Simulation summary

Formula	Symmetry	Method	Result
FrLiCdO2	C2/m	r²SCAN	atomic volume 18.1 Å³/atom
monoclinic Ni$_{7}$Sn$_{3}$	C2/m	r²SCAN	bulk elastic modulus 171 GPa